Calculated properties

HSE06+D3 gives stannous fluoborate (space group P4/nnc, #126) a calculated minimum direct band gap of 7.14 eV, a calculated density of 2.90 g/cm^3 and a formation energy ΔE$_{cp}$ relative to the most competing phases of -23 meV/atom. HSE06 predicts that LiGaSi$_{7}$P$_{2}$ (space group P3m1, #156) has a calculated minimum direct band gap of 0.43 eV, a calculated density of 2.54 g/cm^3 and a formation energy ΔE$_{cp}$ relative to the most competing phases of 72 meV/atom. HSE06 predicts that HfTiO4 (space group C2/c) has a calculated minimum direct band gap of 4.91 eV. HSE06 predicts that Li$_{2}$GaGeO$_{3}$N (space group P2$_{1}$, #4) has a calculated minimum direct band gap of 4.70 eV, a calculated density of 4.17 g/cm^3 and a formation energy ΔE$_{cp}$ relative to the most competing phases of 8 meV/atom.